{"compound": "bilayer of α-In2Se3-type Ga2S3 (fourfold side down) on α-In2Se3-type Ga2S3 (fourfold side up) sliding from AcBbA BcCaB to AcBbA CaAbC stacking", "system": "stacking sequence read from the bottom up, capital letters denote anions", "method": "r²SCAN+rVV10", "remark": "not checked against measurements; a change to the β form may be easier than sliding", "interlayer sliding barrier [meV per unit cell]": 14.25, "area-normalized sliding barrier [meV Å⁻²]": 1.275}
{"compound": "parallel InSe bilayer along the AbbA BccB → AbbA CaaC sliding path", "system": "vertical pressure Pz = 4 GPa, site labels in bottom-up order, uppercase anions", "method": "rev-vdW-DF2", "remark": "not checked against measurements; sensitive to the choice of valence shells", "interlayer sliding barrier [meV per unit cell]": 67.46, "area-normalized sliding barrier [meV Å⁻²]": 4.785, "τ_max for interlayer sliding [MPa]": 1030}